{"compound": "4H-SiC", "space_group": "#186", "system": "Ta-on-C substitution, 4H phase, k site of the C sublattice, net charge +1, with off-center relaxation of Ta", "method": "HSE06 (partly with r²SCAN force constants) + T-matrix", "remark": "not checked against measurements; the defect's scattering is probably a little low; a weak resonance can come from the cell's size; from a small supercell, whose images affect the defect strongly", "resonant phonon-scattering frequency [THz]": 3.5}